DFT results

amorphous LaAlO3, reaction Al-O + HF → Al-F + H-O of one molecule with one Al-O bond, at one 1.78 Å bond picked for a low transition state, with the attacked Al bonded to 4 O, and the leaving O to 3 Al and 1 La at angles of 91°, 92° and 175° to the bond, in the product | r2SCAN+rVV10 (remark: a learned potential made the glass; other bonds change too; the molecule falls apart with no barrier; the attacked bond doesn't fully break) | interatomic distance from the attacked Al center to the leaving-group O: 1.97 angstrom | Al–F_mol distance at the attacked Al: 1.81 angstrom | distance between the F of the molecule and the transferred H: 1.92 angstrom | distance between the leaving O and the transferred H: 0.98 angstrom